Computed values

formula  space group  case  theory  remark  result
amorphous gallium-zinc oxide (5:1 Ga:Zn)  -  O atom (neighbours Ga at 1.87 Å (which has 5 O), Ga at 1.89 Å (6 O), Ga at 1.99 Å (4 O); 3.58 Å from the defect) at interstitial H (charge -1; as H on metal; nearest metals Ga at 1.6 Å, Zn at 2.0 Å, Ga at 3.1 Å, Zn at 3.1 Å and Zn at 3.2 Å)  r2SCAN  not checked against measurements; a learned potential made the glass; usually not the lowest form at this charge; includes a lasting rearrangement of the glass; without the cell's charged background, about 0.2 eV higher per unit of positive charge; with the core hole its sign may differ  initial-state ΔBE(O 1s) vs. the O mean in the defect-free film -0.65 eV; O 1s BE shift (initial state only, same atom, defective minus pristine) -0.89 eV
GaN(0001) partially F-terminated, 3 F to every 4 top-layer Ga  -  recoil ejection of Ga from the surface, kick along the outward normal to Ga, 3 Ga-N and 2 Ga-F bonds to the surface, 1.78 Å below the highest atom, 1.05 nm² cell at 0 K, one trajectory at 15.05 eV recoil  r2SCAN molecular dynamics  -  Ga rise (t = 71.83 fs) 3.57 Å; Ga rise (t = 82.99 fs) 4.02 Å; Ga rise (t = 97.5 fs) 4.55 Å; Ga rise (t = 113.29 fs) 5.07 Å; Ga rise (t = 126.86 fs) 5.51 Å
elementary step RuCl2(CO)3* → RuCl2(CO)2* + CO* on Ru(0001) at an B precoverage of 23.6 nm⁻²  -  1.02 nm² of surface per periodic cell  r2SCAN+rVV10//rev-vdW-DF2  the same calculation in rev-vdW-DF2 missed its lab check on clean surfaces' barriers; the surface itself rearranges; the layer has a lower arrangement that the search missed; the barrier may be too high, as the path starts above the reactants' lowest state; the saddle has no imaginary mode on a rigid slab; the search may have missed a lower arrangement of the layer; a lower path, on which other bonds change too, may exist  forward activation barrier from the adsorbed reactant 0.56 eV
MoC  P-6m2  Si diffusing by the vacancy mechanism, on the C sublattice, in a pair with one C vacancy  r2SCAN  this method missed its lab check  diffusion activation energy at constant vacancy concentration 2.39 eV
Al–As bond cleavage in AlCl2(H2O)-AsH2 (a cluster model of AlAs) by H3PO4 in aqueous solution  -  with 3 extra explicit water molecules and 1 M etchant, route where the new group first attaches to the metal  ωB97M-V/C-PCM//B3LYP-D4  this method missed its lab check; the change with temperature is unreliable; the metal has fewer neighbors than in many solids, so may react far more easily than its film; the metal may hold too few waters; ωB97M-V's barriers on metals are below measured ones  log10 of the reaction rate per bond in 1/s from the Eyring equation at 80 °C with 1 M etchant 3.0; log10 of the reaction rate per bond in 1/s from the Eyring equation at 160 °C with 1 M etchant 4.7
Ru-for-Co substitution at the coincidence-site-lattice interface of CoSi2(111) (Si-terminated) and TaN(0001) (WC-type, Ta-terminated)  -  A = 0.86 nm² per solute, coincidence lattice of 7:12 surface meshes, azimuthal rotation 10.9°, TaN strained by -2.2% and -2.2%  PBEsol  the same calculation in r2SCAN missed its lab check; an idealized interface, with no sites tried inside the TaN; the conductor would break within itself first  Rice-Wang change in cleavage work per impurity atom (negative when embrittling), impurity left on the CoSi2 side of the cleaved interface 0.56 eV
V2AlC  P63/mmc  Ga diffusing by the vacancy mechanism, on the Al sublattice, in a pair with one Al vacancy  PBEsol on r2SCAN geometries  not checked against measurements; activation energies built on it missed their lab check  migration barrier within the (001) plane 0.79 eV; maximum saddle-point energy of the dopant-moving jumps, with the lowest dopant–vacancy pair as zero 0.64 eV
HF-induced splitting of the Si–N bond in a water-solvated silicon nitride cluster (Si(NHSiH3)2(NH2)-NHSiH3)  -  3 additional explicit H₂O, etchant at 1 mol L⁻¹, associative reaction path  PBE0-D3(BJ)/SMD//B3LYP-D4  this method missed its lab check; probably overstates the barrier, as another protonated group would leave first; ωB97M-V's Si-N barriers are far below those from measured etch rates  log10 of the reaction rate per bond in 1/s from the Eyring equation at 25 °C with 1 M etchant 1.2
H-passivated Si(110) surface with one H per top-layer Si  -  ordered monolayer of the alkyne C14H26 (Si-H* + R-C≡CH → Si-CH=CHR*, R = dodecyl)  BEEF-vdW on rev-vdW-DF2 geometries  not checked against measurements; a small difference, which magnifies errors  incremental reaction energy per added molecule (3.19 → 4.79 nm⁻², negative if exothermic) -2.2 eV
CH2NH2 adsorbed on Si/Ti-terminated Ti5Si3(0001)  -  -  rev-vdW-DF2  this method missed its lab check; the program warned about an electronic state  formation energy w.r.t. CH4(g) + NH3(g) + H2(g) -0.83 eV
monoclinic HfO2  P21/c  Ca_Hf-C_O associate, charge state +2, at the O site coordinated by 3 Hf at 2.04–2.14 Å  r2SCAN  such values missed their lab check  initial-state O 1s core-level binding-energy shift relative to the perfect crystal (single atom 3.2 Å from the defect center, lower value of the 2 inequivalent sites at that distance) -0.20 eV; initial-state O 1s core-level binding energy shift relative to the pristine crystal for an atom 3.2 Å from the defect center (higher value of 2 inequivalent site types at that distance) 0.69 eV; initial-state O 1s core-level shift ΔEB with respect to the perfect crystal for the atom at 3.3 Å from the defect centre 0.58 eV; initial-state O 1s core-level shift ΔEB with respect to the perfect crystal for the atom at 3.5 Å from the defect centre 0.53 eV; initial-state O 1s core-level shift ΔEB with respect to the perfect crystal for the atom at 3.7 Å from the defect centre 0.01 eV; initial-state O 1s core-level shift ΔEB with respect to the perfect crystal for the atom at 3.9 Å from the defect centre 0.71 eV
amorphous Al2O3 film with Mo(110) top and bottom electrodes and 6.2 × 10¹⁴ cm⁻² of extra oxygen  -  Mo atom (bonded to 1 H at 1.85 Å and 10 Mo at 2.62 to 3.16 Å; bonded to the added H; 2.0 Å into the electrode from the electrode's outer plane) at interstitial H (3.3 Å into the electrode from the electrode's outer plane) in a stack  r2SCAN ΔSCF  atoms' shifts narrowly missed their lab check; one small model of the interface; the stack has a lower, rebuilt form  Mo 3d5/2 XPS peak position in binding energy (EF = 0, calibrated to one measured peak) 228.07 eV; ΔEB(Mo 3d) relative to the electrode-interior average without the defect 0.00 eV
adsorbate-free Pd (111) facet  -  F atom (bonded to 3 Pd of the surface; one of 2 alike) of reacted XeF2 (split into Xe (on Pd) and 2 × F (on Pd)), surface concentration Γ = 0.95 nm⁻²  PBEsol ΔSCF on r2SCAN+rVV10 geometries  not checked against measurements; other products may be lower  F 1s BE shift (after adding the work function of the surface without adsorbates, reference: F attached to Xe in XeF2 vapor) -3.89 eV
heavily doped InGaZnO4 (R3m) in which 1.4×10²¹ cerium atoms per cm³ replace 11.1% of the zinc atoms  -  Ga and Zn ordered into separate layers, periodic impurities in the neutral charge state, lattice vectors from r2SCAN before doping, SOC off  r2SCAN  not checked against measurements  M_tot per dopant 0.90 μ_B; local magnetic moment of Ce 0.81 μ_B; spin moment on the atoms adjacent to Ce -0.03 μ_B
ZnO  -  Mo_Zn, charge +2, spin 1, about C3v symmetry, nucleus: Zn with 4 O at 1.92 to 2.13 Å, 3.05 Å from the atom with the most spin, mean of 3 alike  r2SCAN on HSE06 geometries  -  ⁶⁷Zn quadrupolar coupling constant CQ 32.8 MHz; ∫(ρ↑ − ρ↓) dV over the atom's Voronoi cell 0.009 electrons
AlN in the NaCl (B1) structure containing 8.33% indium and 8.33% gadolinium on the metal sites  -  zero pressure, one Al40In4Gd4N48 SQS  HSE06 on r2SCAN+rVV10 geometries  not checked against measurements; 4f levels left out  ΔEv relative to wurtzite (anion alignment) 0.61 eV; E_CBM − E_CBM(wurtzite), aligned at the anions 0.29 eV
Y on Mo's site beside a vacancy of Te in free-standing monolayer 2H-MoTe2  -  -  dielectric-dependent range-separated hybrid r2SCAN  -  maximum stable charge state 1 e; q_min (stable charge states) -2 e
the reaction Al(acac)(CH3)2* → Al(CH3)2* + acac* on Al/Cu-terminated η2-CuAl(001) (axes b < c < a)  -  acac: acetylacetonate  harmonic transition-state theory on RPBE//rev-vdW-DF2  only an estimate, as no saddle converged  base-10 logarithm of the forward reaction rate constant in s⁻¹ at 200 °C 2.3; base-10 logarithm of the forward reaction rate constant in s⁻¹ at 300 °C 4.5; base-10 logarithm of the forward reaction rate constant in s⁻¹ at 400 °C 6.0; log10 of the reverse rate coefficient in s⁻¹ per surface site at 300 °C, for unit coverages of the reacting species 5.4; log10 γ at 300 °C, γ = reaction probability per gas-surface collision -13.4
gaseous CCl2I2  -  name: dichlorodiiodomethane  binary-encounter-Bethe (BEB) theory on G0W0 levels//ωB97X-D3(BJ)  not checked against measurements  position of the maximum in the electron ionisation cross-section 60 eV
zinc-blende CdTe  F-43m  Re on Cd's site, net spin 1 μB at charge +2 and 0 μB at charge +1  HSE06  -  (2+/+) charge transition level above the VBM 0.29 eV; (2+/+) charge transition level below the CBM 1.22 eV
Si–O bond cleavage in SiF3-OSiH3 (SiO2 cluster model) by acetic acid in aqueous solution  -  3 additional explicit H₂O, etchant at 1 mol L⁻¹, associative reaction path  B3LYP-D4/C-PCM  this method missed its lab check  Gibbs free energy increase at 25 °C between the two points that define the ωB97M-V barrier 60.0 kJ/mol
gas-phase oxygen transfer Rh(hfac)(CO) + N2O → RhO(hfac)(CO) + N2  -  hfac: hexafluoroacetylacetonate  transition-state theory with Eckart tunneling on PW6B95-D3(BJ)//ωB97X-D3(BJ)  the same calculation in ωB97M-V missed its lab check on rates; needs a change of spin, so may be far slower; a far lower saddle may exist  log10 of the HPL rate coefficient (cm³ molecule⁻¹ s⁻¹) on the singlet PES at 100 °C -22.2; log10 of the HPL rate coefficient (cm³ molecule⁻¹ s⁻¹) on the singlet PES at 200 °C -20.3; log10 of the HPL rate coefficient (cm³ molecule⁻¹ s⁻¹) on the singlet PES at 300 °C -19.1; log10 of the HPL rate coefficient (cm³ molecule⁻¹ s⁻¹) on the singlet PES at 400 °C -18.1
Zn_6 on F-terminated TiN(111), F filling every site of the next N layer  -  energetically preferred flat adsorption geometry  r2SCAN+rVV10  an idealized termination  closest Zn···Zn contact within the cluster 2.58 Å; shortest adsorbate–F(surface) distance 3.11 Å; cluster charge by Bader (QTAIM) partitioning 0.18 e; cluster net spin magnetic moment from Hirshfeld analysis 0.0 μ_B; E_adh, frozen free-cluster reference (positive = bound) 0.88 eV
anatase TiO2 co-doped with 1 Zn substituting for Ti and 2 interstitial H per 16 formula units  -  lowest-energy config. found, stress = 0, SG P1, ideal anatase axes, a ≤ b, single domain, const. strain, T = 0 K  r2SCAN+rVV10 with PBEsol's Born charges and ε∞  this method missed its lab check  effective k value along b over ±1 MV/cm 59.9; induced dipole moment per unit volume along b at 1 MV/cm (dielectrically stiffer sense) 5.04 μC/cm²; Wst (1 MV/cm, E ∥ b, stiffer sense) 2.45 J/cm³; P(1 MV/cm) − P(0) along the softer sense of b 5.38 μC/cm²; energy storage density at 1 MV/cm along b, in the softer direction 2.64 J/cm³
Cl migration along the N-terminated Rh(111)/TiN(111) coincidence interface  -  domain-matched at 16:13 surface unit cells, 13.9° twist, TiN carrying strains of -0.4% and -0.4%  r2SCAN  this method missed its lab check; an idealized interface  energy of substitutional Cl relative to the lowest-energy Cl configuration there 0.06 eV; excess energy of the Cl_Rh–V_Rh defect complex over the most favorable Cl state there 0.00 eV
gas-phase abstraction reaction of Ti(CH3)Cl3 with SiH3 to give Ti(CH3)Cl2 and SiH3Cl  -  -  ωB97X-D3(BJ)  -  Ti Hirshfeld charge (first product) 0.52 e; newly formed Si–Cl bond distance in product 2 2.05 Å; Si-Cl Mayer BO (bond formed, product 2) 1.13; Hirshfeld charge on Si in the second product 0.34 e
α-quartz GeO2  P3121  V_O-Y_Ge associate, defect charge 0, electron spin 1/2, point symmetry ~C1  DD-PBE0 on HSE06 geometries  this charge is never the stable one  total net spin on germanium atoms 0.55 electrons; total net spin on oxygen atoms 0.45 electrons; total net spin on yttrium atoms 0.00 electrons
amorphous gallium-zinc oxide (1:5 Ga:Zn)  -  O atom (bonded to 4 Zn; 3.58 Å from the defect) at interstitial H (charge -1; as a hydroxyl; nearest metals Zn at 2.4 Å, Zn at 2.5 Å, Zn at 2.5 Å, Zn at 2.8 Å and Zn at 3.1 Å)  HSE06 on r2SCAN geometries  such values missed their lab check; a learned potential made the glass; it may ionize in a larger cell; metals trap two of the electrons, and in HSE06 such forms are almost never as stable as charge +1  C_Q (e²qQ/h) of ¹⁷O 2.19 MHz
underdense amorphous InGaZnO4 of density 5.53 g/cm³  -  O atom (bonded to 1 In, 1 Ga and 1 Zn; 2.85 Å from the defect) at an O vacancy with one H 2.6 Å away (charge -1; as H on metal; the missing O was bonded to 2 In and 1 Zn; the metals nearest to the vacant site are In at 1.5 Å, In at 1.9 Å, Zn at 3.3 Å, Zn at 3.4 Å and Zn at 3.5 Å)  r2SCAN  such values missed their lab check; a learned potential made the glass; the structure isn't a minimum in HSE06; metals trap two of the electrons, and in HSE06 such forms are almost never as stable as charge +1  C_Q (e²qQ/h) of ¹⁷O 5.02 MHz; electric-field-gradient (EFG) asymmetry η 0.43
amorphous phase of In-Ga-Zn-O with 1:3:6 cation stoichiometry  -  Zn atom (bonded to 4 O; 3.10 Å from the defect) at interstitial H (charge -1; as H on metal; nearest metals Zn at 1.7 Å, Zn at 1.7 Å, Ga at 2.9 Å, Zn at 3.1 Å and Ga at 3.4 Å)  HSE06 on r2SCAN geometries  such values missed their lab check; a learned potential made the glass; usually not the lowest form at this charge; the sign means little, as η is near 1  ⁶⁷Zn quadrupole coupling constant (C_Q) 14.6 MHz
a-SiO2 slab with a surface OH concentration of 4.1 per nm²  -  reaction O-H* + O-BH2* → (O)2BH* + H2 (later ligand exchange; following O-H* + BH3 → O-BH2* + H2; the grafted B is bonded to one O and one OH of the surface), calculated in a cell of 1.45 square nanometers  r2SCAN+rVV10  one patch of a glass that a learned potential made  ΔZPE‡ -0.13 eV; zero-point correction to the reaction energy to the separated products -0.27 eV
Pt(111) (clean surface)  -  ordered monolayer of the carboxylic acid C19H38O2 (R-COOH → RCOO* + ½ H2, R = octadecyl), grafting density 4.28 molecules/nm², 2 per simulation cell  optB88-vdW on rev-vdW-DF2 geometries  not checked against measurements  grafting energy per molecule from the vapour onto the ungrafted surface (favourable when negative) -2.40 eV